First-principles data

formula, symmetry, system, functional, computed width of the largest electronic gap close to E_F [eV], computed ε(lowest unoccupied) − ε(highest occupied) [eV]
ordered Sn₀.₅Ge₀.₅S₀.₂₅Se₁.₇₅, "Pm, monoclinic", "Al substituting for Ge (AlGe) (next to 2 S and 4 Se), 1 out of 4", HSE06+D3(BJ), 0.270, 0.000